Within rev-vdW-DF2//r2SCAN+rVV10, the reaction HfCl4 → HfCl3* + Cl* at a full inhibitor layer of isopropanol (bound by iPrOH + OH* → C3H7O* + H2O; 5.0 per nm²) on amorphous HfO2 surface with an OH density of 6.7 nm⁻² (1.19 nm² surface unit cell) (remark: not checked against measurements; from a constrained structure, not a true saddle; one patch of a glass that a learned potential made) is found to have an energy of the transition state with respect to the separated reactants of 0.92 eV, an ETS − EIS, with the adsorbed state as initial state (IS) of 1.32 eV and a ΔE‡ shift of the TS level by the inhibitor (inhibited − uninhibited, best site on each) of 2.68 eV.
Trichloro(cyclopentadienyl)hafnium adsorbed on a full inhibitor layer of acetic acid (bound by AcOH → C2H3O2* + ½ H2; 6.7 per nm²) on Cu (111), bare (1.48 nm² surface unit cell) was studied in r2SCAN+rVV10 (remark: not checked against measurements), where its E_ads of the molecule (negative = bound) equals -0.43 eV.
The reaction O-H* + CCTBA → O-Co2(CO)6(C6H10·H)* (CCTBA = dicobalt hexacarbonyl tert-butylacetylene) at a full inhibitor layer of (dimethylamino)trimethylsilane (bound by SiMe3(NMe2) + H* → SiC3H9* + C2H7N; 2.8 per nm²), less one molecule per cell, on amorphous SiO2 surface with an OH density of 4.1 nm⁻² (lateral cell area 1.45 nm², under 10 Pa of gas) was studied in transition-state theory on HSE06-D3(BJ)//r2SCAN+rVV10 (remark: not checked against measurements; its electronic state is in doubt; no saddle was found; one patch of a glass that a learned potential made; the product can fall back, so it assumes a further step that takes 1 s; the products lie above the transition state; the slab has a lower form; with estimated vibrations), where its log10 of the net turnover frequency in s⁻¹ at 150 °C, neglecting competing reactions equals -28.8, its log10 of the net turnover frequency in s⁻¹ at 250 °C, neglecting competing reactions equals -26.4 and its log10 of the net turnover frequency in s⁻¹ at 350 °C, neglecting competing reactions equals -24.8.
Tricarbonyl(trimethylenemethane)ruthenium adsorbed on a full inhibitor layer of (dimethylamino)dimethyl(octyl)silane (bound by SiMe2(nOct)(NMe2) → SiC12H28N* + ½ H2; 1.1 per nm²) on bare TiN(100) (1.78 nm² cell, gas at 10 Pa) was studied in transition-state theory on r2SCAN+rVV10 (remark: not checked against measurements; with estimated vibrations), where its log₁₀ of the equilibrium fractional surface coverage of the undissociated molecule at 250 °C, reactions excluded equals -8.9.
The reaction HfCp2Me2 → C12H15Hf* + H* (by C-H scission; HfCp2Me2 = bis(cyclopentadienyl)dimethylhafnium) at a full inhibitor layer of bis(dimethylamino)dimethylsilane (bound by SiMe2(NMe2)2 → SiC6H17N2* + ½ H2; 1.9 per nm²), less one molecule per cell, on Ru (0001), bare (1.57 nm² surface unit cell) was studied in r2SCAN+rVV10, where its Bader charge on the reacting Ru atom in the transition state equals 0.04 e, its Bader charge on the reacting C atom in the transition state equals -0.31 e and its Bader charge on the reacting H atom in the transition state equals -0.04 e.
The reaction C3H7O* + H2O → iPrOH + OH* at a full inhibitor layer of isopropanol (bound by iPrOH → C3H7O* + ½ H2; 4.0 per nm²) on W (110), bare (lateral cell area 1.48 nm², under 10 Pa of gas) was studied in transition-state theory on rev-vdW-DF2//r2SCAN+rVV10 (remark: r2SCAN+rVV10 missed its lab check on layers' densities and losses), where its kB T² d ln k_des/dT for the gaseous product at 250 °C equals 0.88 eV and its 250 °C desorption rate constant of the gaseous product, as log10(k/s⁻¹) equals 9.9.